First-principles data

Q: What does r2SCAN meta-GGA give for Ni2IrCu [#65]?
A: The modulus of rigidity (G) is 106 GPa, the Young's modulus E is 277 GPa, the Poisson ratio is 0.31, the density is 13.1 g/cm³, the B is 239 GPa and the universal anisotropy is 0.82.

Q: What does r2SCAN meta-GGA give for MgFeZn [#74]?
A: The resistivity–mean free path product along the worst axis is 34.6 ×10⁻¹⁶ Ω m².